DFT results

La migration by the vacancy mechanism in NiSi2 (Fm-3m) (on Si's site, paired with a vacancy of Si, rich limits set by the pure elements or spontaneous vacancies, ignoring other compounds) was studied in r2SCAN (remark: this method missed its lab check; an upper bound; diffusion in real samples may be far faster), where its Q with thermal equilibrium vacancies (Ni-rich limit) equals -1.01 eV and its Q with thermal equilibrium vacancies (Si-rich limit) equals -0.84 eV.